DFT results

Within r²SCAN+rVV10, a neutral N atom on Si's site in clean Si(001)-2×1 at an in-plane strain of −3.0% (2.22 nm² cell) (remark: includes a rearrangement of the surface) is found to have a mean length of the N atom's bonds to the host (in the top atomic layer) of 1.80 Å, a mean length of the N atom's bonds to the host (in the third atomic layer (between the dimer rows)) of 1.81 Å, a mean length of the N atom's bonds to the host (in the third atomic layer (under a dimer row)) of 1.93 Å, a mean length of the N atom's bonds to the host (in the fourth atomic layer (between the dimer rows)) of 1.82 Å, a mean length of the N atom's bonds to the host (in the fourth atomic layer (under a dimer row)) of 1.80 Å and a mean length of the N atom's bonds to the host (in the sixth atomic layer) of 1.98 Å.